O-vacancy defect near the interface of an amorphous Al$_2$O$_3$ film on amorphous InGaZnO$_4$, 2.5 Å into the a-InGaZnO$_4$ from interface 2 by DFT-r2SCAN (remark: one site in one model; shallow levels aren't counted; the defect moves or rebonds away from this site; a lower state of another sort isn't counted; a lower structure may be missing) → stable charge state q for any E$_F$ in the a-InGaZnO$_4$ gap 2 e
W on Ga's site with added H near the interface of amorphous HfO2 on amorphous InGaZnO4, 1.4 Å into the amorphous InGaZnO4 from interface 1 by TASK (remark: one site in one model; shallow levels aren't counted; includes a wider rearrangement of the stack) → stable charge state q for any E$_F$ in the a-InGaZnO$_4$ gap 4 e